Calculated properties

Cu2YLa3O8 (space group #99) by r2SCAN shifted to the HSE06 gap => n_⊥c (λ = 589 nm) 2.64, index of refraction for c-polarized light (589 nm) 2.00